{"compound": "Al2GeSiO7", "space_group": "Cm", "system": "F substituting for O (site 5 of 5), 3.57% F", "method": "DFT-r2SCAN", "a-axis lattice constant [Å]": 6.361, "unit cell dimension b [Å]": 7.807, "lattice parameter c [Å]": 5.004, "mean nearest-neighbor distance dNN of the dopant site [Å]": 1.667, "change in average atomic volume [%]": 2.121}